HSE run on ordered Sc0.125Al0.875N in Cm, scandium-site ruthenium, ordered phase of the alloy finished: r_min(Ru–N), charge state q = +3 = 1.84 angstrom, Ru displacement from the ideal lattice site, charge state +3 = 0.01 angstrom, r_min(Ru–N), charge state q = +2 = 1.85 angstrom, Ru displacement from the ideal lattice site, charge state +2 = 0.07 angstrom, r_min(Ru–N), charge state q = +1 = 1.91 angstrom, Ru displacement from the ideal lattice site, charge state +1 = 0.11 angstrom
RPBE//rev-vdW-DF2 run on conversion of adsorbed WOF4 and adsorbed zinc into adsorbed WOF3 and adsorbed ZnF on W(110) (remark: this method puts whole depositions too far uphill) finished: ΔE of reaction with adsorbates at infinite separation = -0.59 eV
r2SCAN+rVV10 run on free-standing (001) slab of polar orthorhombic (Pca21) HfO2 with 8 cation layers, P ∥ c, 2 H2O(ads) per face and 1 H⁺ transferred (+ face → − face) per 26 Å² cell (remark: not checked against measurements; sensitive to the arrangement of H) finished: ΔE_vac (P+ surface minus P− surface) = 0.90 eV
r²SCAN run on amorphous Ga2O3, Ga atom (bonded to 6 O; to 5 O without the defect; 3.56 Å from the defect) at interstitial H (charge -1; as a hydroxyl; nearest metals Ga at 2.4 Å, Ga at 2.4 Å, Ga at 2.8 Å, Ga at 3.2 Å and Ga at 3.4 Å) (remark: such values missed their lab check; a learned potential made the glass; metals trap two of the electrons, and in HSE06 such forms are almost never as stable as charge +1; includes a lasting rearrangement of the glass) finished: ⁷¹Ga quadrupole coupling C_Q (eQV_zz/h) = 6.8 MHz, EFG asymmetry parameter η = 0.88
HSE06 ΔSCF on r2SCAN+rVV10 geometries run on clean (0001) surface of β-Si3N4, C atom (bonded to O, and to N and Si of the surface) of intact adsorbed CO, surface coverage 0.67 nm⁻² (remark: its lab check passed, but had no case like this; the surface is metastable, as it has a lower form; less sure, as electrons probably drifted into a level that the hole pulls down) finished: C 1s binding energy (referenced to the vacuum level of the adsorbate-free surface, calibrated to one measured line) = 293.38 eV
HSE run on wurtzite AlN in P63mc, Ca migration by the interstitial mechanism, path: the lowest for long-range travel within one plane, charge +2 (remark: not checked against measurements) finished: migration barrier E_m = 0.76 eV, migration volume (positive if pressure raises the barrier) = -1.0 Å^3, strain derivative of the migration barrier for biaxial strain in the (001) plane (tensile positive) = 178 meV/%, lowest (signed) strain coefficient of the migration energy among orientations, under uniaxial tension along [100] = 63 meV/%, max. dE_m/dε over orientations (uniaxial stress ∥ [100], tensile ε > 0) = 63 meV/%
HSE run on Si2N2O in Cmc21, Al on Si's site next to a vacancy of N, charge -1, spin 1/2, about C1 symmetry, nucleus: Si with 1 O at 1.63 Å and 3 N at 1.70 to 1.73 Å, 2.95 Å from the atom with the most spin finished: local spin population from Voronoi analysis = 0.011 electrons, s-projected spin magnetization within the atom's PAW sphere = 0.003 electrons, N_p↑ − N_p↓ in the atom's PAW sphere = 0.005 electrons, atomic d spin population ρ_d (PAW sphere) = 0.002 electrons
r²SCAN run on In-Ga-Zn oxide (amorphous, 3:1:1 metal atomic ratio), H on metal at an O vacancy holding one H (charge +1) (remark: such values missed their lab check, which had only other elements; a learned potential made the glass; some sites include a lasting rearrangement of the glass) finished: ²H nuclear quadrupole coupling constant C_Q (mean absolute value, 12 sites) = 0.052 MHz, lowest absolute value of C_Q(²H) across 12 sites = 0.016 MHz, unsigned quadrupolar coupling C_Q of the ²H nucleus, greatest value among 12 sites = 0.082 MHz, ²H C_Q magnitude std. dev. (1σ, 12 sites) = 0.017 MHz, size of the quadrupole coupling C_Q of ²H (mean over the 3 sites where it's bonded to 2 In) = 0.062 MHz, size of the quadrupole coupling C_Q of ²H (mean over the 4 sites where it's bonded to 1 In and 1 Ga) = 0.052 MHz
rev-vdW-DF2 run on the transition state for diffusion of B into the Mo(110) surface, 1.8 B atoms/nm², between its most stable site on the surface and that up to 2.15 Å deep finished: vertical offset of B above the highest atoms of the clean substrate = 0.13 angstrom, minimum B–Mo interatomic distance = 2.09 angstrom, Bader charge on B = -0.73 e
LAK run on LaOs2 in P63/mmc, after r2SCAN structural relaxation finished: ballistic conductance per unit area across the (0001) plane = 0.488 ×10¹⁵ S/m², ballistic conductance per unit area across the (10-10) plane = 0.605 ×10¹⁵ S/m², ballistic conductance per unit area across the (11-20) plane = 0.615 ×10¹⁵ S/m², ballistic conductance per unit area across the (10-11) plane = 0.615 ×10¹⁵ S/m²
RPBE//r2SCAN+rVV10 run on initially bare α-Al2O3(0001), after adsorbing 2.9 HF per nm², 1.37 nm² cell finished: shift of the vacuum level from the unmodified surface, relative to the potential deep in the slab = 2.18 eV
HSE06 on r2SCAN+rVV10 geometries run on free-standing (001) slab of monoclinic (P21/c) ZrO2 with 6 cation layers, double-sided H2O adsorption, 4 per side per 27 Å² cell (remark: not checked against measurements; some molecules are loosely bound and turn easily; sensitive to the arrangement of H) finished: size of the vacuum-level shift from one face to the other = 0.01 eV, ionisation potential shift relative to the clean slab (measured from the bulk valence band maximum, averaged over the two faces) = -0.77 eV